Simulation summary

transition-state theory on ωB97M-V//PBE0-D3(BJ) predicts that the gas-phase reaction ZrCl3(OtBu) → ZrCl3(OH) + Me2C=CH2 (remark: not checked against measurements) has a lg(k∞/s⁻¹) at T = 400 °C of -0.9. transition-state theory on ωB97M(2)//PBE0-D3(BJ) predicts that the gas-phase reaction TaCl4(NHMe) → TaHCl4 + HN=CH2 (remark: not checked against measurements; the saddle lies below the separated products) has a lg(k∞/s⁻¹) at T = 400 °C of -1.5. transition-state theory on CCSD(T)//PBE0-D3(BJ) gives the gas-phase reaction AlMe2(NiPr2) → AlHMe2 + iPrN=CMe2 (remark: not checked against measurements; the saddle lies below the separated products) a lg(k∞/s⁻¹) at T = 200 °C of -1.8, a lg(k∞/s⁻¹) at T = 300 °C of 0.9 and a lg(k∞/s⁻¹) at T = 400 °C of 2.8. transition-state theory on PBE0-D3(BJ) gives the gas-phase reaction GaMe2(StBu) → GaMe2(SH) + Me2C=CH2 (remark: not checked against measurements) a lg(k∞/s⁻¹) at T = 400 °C of -2.6. transition-state theory on r²SCAN-D4//PBE0-D3(BJ) predicts that the gas-phase reaction Ti(C5Me5)H(OMe)2 → Ti(C5Me5)(OMe) + MeOH (remark: not checked against measurements; the saddle lies below the separated products; the program warned about an electronic state; the products need a change of spin) has a lg(k∞/s⁻¹) at T = 300 °C of -7.5.